Computed values

1. Y3MgRu2 intermetallic (P4/mmm): r2SCAN+rVV10 spin polarisation of the current, negative for the minority spin 0.0 %, root-mean-square Fermi velocity 5.33 10⁵ m/s, lowest plasma frequency of any direction 4.34 eV, resistivity times mean free path 14.6 10⁻¹⁶ Ω m², resistivity times mean free path, along the best axis 14.4 10⁻¹⁶ Ω m², resistivity times mean free path, along the worst axis 14.8 10⁻¹⁶ Ω m²
2. CaYCuAs2 (R3m): r2SCAN density 5.20 g/cm³, energy above competing phases 24 meV/atom, cohesive energy 4.44 eV/atom, states at Fermi level 0.11 per eV per atom
3. Cs2TlIrBr6 (Fm-3m): r2SCAN volume 35.4 Å³/atom
4. bismuth aluminum oxide BiAlO3 (P4mm): HSE06 theoretical least direct gap 3.54 eV
5. NaGeSbTe3 (P3m1): r2SCAN+rVV10 formation energy -0.36 eV/atom
6. strontium gallium niobium oxide Sr2GaNbO6 (I4/m): r2SCAN electronic permittivity 4.40, lowest optical vibration at Γ 20 cm⁻¹, highest vibration at Γ, with the longitudinal shift 835 cm⁻¹, mean frequency of the polar vibrations 189 cm⁻¹
7. thallium selenide Tl5Se3 (R-3m): anisotropic Eliashberg theory in PBEsol superconducting temperature by anisotropic Eliashberg theory 0.9 K
8. sodium cadmium phosphide NaCd4P3 (R-3m): HSE06 theoretical least direct gap 0.59 eV
9. PtSc6Br10 (P-1): r2SCAN+rVV10 density 4.62 g/cm³, energy above competing phases -3 meV/atom, cohesive energy 4.47 eV/atom
10. magnesium hafnium selenide MgHf4Se8 (R-3m): r2SCAN formation energy -1.49 eV/atom
11. LiRuAl2 (Fm-3m): PBEsol with the coupling to phonons Sommerfeld coefficient γ 4.95 mJ/(mol K²)
12. K2LiCaAu intermetallic (P4/nmm): r2SCAN magnetic moment 0.00 μB/atom
13. potassium mercury antimonide K4HgSb2 (R-3m): r2SCAN+rVV10 volume 43.4 Å³/atom
14. PdSiAs (P213): r2SCAN volume 17.6 Å³/atom
15. barium actinium telluride BaAc2Te4 (I-42d): r2SCAN+rVV10 static dielectric constant 17.0
16. Ba4HgCdAs4 (Cm): r2SCAN hole mass in the heaviest direction 1.22 mₑ, density-of-states mass of the holes 0.52 mₑ, holes' distance to the next band at their edge 0.15 eV, holes' least distance to the next band, among the states near their edge 0.09 eV, contrast between the electrons' and the holes' directions 6.1, mean mass of the heavier carrier 0.45 mₑ